First-principles data

With PET-OMAD-S (machine-learned potential), we obtain for the (10-11) facet of IrRh4 intermetallic (R-3m, no. 166) (9.3 Å film) a surface energy per unit area of 2.67 J/m².

With HSE06, we obtain for the (100) surface of HfRuSi (Pnma) (9.5 Å film) (remark: doubtful: it includes the strain energy of another functional's geometry) a surface energy per unit area of 2.92 J/m².

With HSE06, we obtain for the (0001) facet of BaAu3Bi3 intermetallic (P63/m, no. 176) (12.0 Å film) (remark: doubtful: it includes the strain energy of another functional's geometry) a surface energy per unit area of 0.37 J/m².

Calculations on the (11-20) U2AsN2 surface (P-3m1, no. 164) (5.7 Å film) with PBEsol yield a surface energy per unit area of 1.64 J/m².

With PBEsol, we obtain for the (100) surface of Au2CuIn (I4/mmm) (4.2 Å film) a surface energy per unit area of 0.93 J/m².

With PBEsol, we obtain for the (11-20) Cd3Hg2STe4 surface (R3m, no. 160) (6.8 Å film) a surface energy per unit area of 0.24 J/m².

With PBEsol, we obtain for the (110) surface of Ta3Nb4Rh (P4/mmm) (11.5 Å film) a surface energy per unit area of 2.53 J/m².

Calculations on the (1 0 0) facet of WCoNi2 intermetallic (I4/mmm, no. 139) (5.2 Å film) with r²SCAN-L (remark: doubtful: it includes the strain energy of another functional's geometry) yield a surface energy per unit area of 2.80 J/m².

With HSE06, we obtain for the (0 0 1) IrPTe surface (P213, no. 198) (9.0 Å film) a surface energy per unit area of 1.28 J/m².

With r²SCAN+SOC, we obtain for the (0 1 0) facet of Sr2AgGa intermetallic (Amm2, no. 38) (4.5 Å film) (remark: doubtful: it includes the strain energy of another functional's geometry) a surface energy per unit area of 0.57 J/m².

Calculations on the (11-20) YZrPSe surface (R3m, no. 160) (7.5 Å film) with r²SCAN yield a surface energy per unit area of 1.35 J/m².

Calculations on the (1 0 0) facet of Co2Pt intermetallic (Pnma, no. 62) (5.1 Å film) with MACE-MPA-0 (machine-learned potential) yield a surface energy per unit area of 2.28 J/m².

With HSE06, we obtain for the (110) surface of ScCoCuIn (F-43m) (6.6 Å film) (remark: doubtful: it includes the strain energy of another functional's geometry) a surface energy per unit area of 1.54 J/m².

With HSE06, we obtain for the (1 1 0) facet of TaWMo2 intermetallic (P4/mmm, no. 123) (4.5 Å film) (remark: doubtful: it includes the strain energy of another functional's geometry) a surface energy per unit area of 3.29 J/m².

Calculations on the (110) surface of Ag2GeS2Se (Cmc21) (12.0 Å film) with PBEsol yield a surface energy per unit area of 0.29 J/m².

With PBEsol, we obtain for the (1 0 0) facet of Ir3Cu4Al3 intermetallic (P2/m, no. 10) (5.6 Å film) a surface energy per unit area of 2.07 J/m².

With r²SCAN, we obtain for the (100) surface of UBiTe (P4/nmm) (4.3 Å film) (remark: doubtful: it includes the strain energy of another functional's geometry) a surface energy per unit area of 0.45 J/m².

With PBEsol, we obtain for the (110) surface of L10 CoNi (P4/mmm) (8.6 Å film) a surface energy per unit area of 2.80 J/m².

With PET-OMAD-S (machine-learned potential), we obtain for the (10-10) facet of LaIr intermetallic (P63/mmc, no. 194) (15.4 Å film) a surface energy per unit area of 0.95 J/m².

With r²SCAN, we obtain for the (0 0 1) facet of V3CrMn intermetallic (Cmcm, no. 63) (8.1 Å film) a surface energy per unit area of 3.17 J/m².

With mBEEF, we obtain for the (10-10) facet of LaScPd2Ga2 intermetallic (P-3m1, no. 164) (3.8 Å film) (remark: doubtful: it includes the strain energy of another functional's geometry) a surface energy per unit area of 1.47 J/m².

With r²SCAN+SOC, we obtain for the (11-20) facet of scandium telluride Sc2Te3 (R-3, no. 148) (3.5 Å film) (remark: doubtful: it includes the strain energy of another functional's geometry) a surface energy per unit area of 0.63 J/m².

Calculations on the (11-20) surface of CuBiS2 (R-3m) (8.3 Å film) with rVV10 (remark: doubtful: it includes the strain energy of another functional's geometry) yield a surface energy per unit area of 0.37 J/m².

Calculations on the (10-10) facet of HfCuZn intermetallic (P-62m, no. 189) (11.7 Å film) with r²SCAN+SOC (remark: doubtful: it includes the strain energy of another functional's geometry) yield a surface energy per unit area of 2.35 J/m².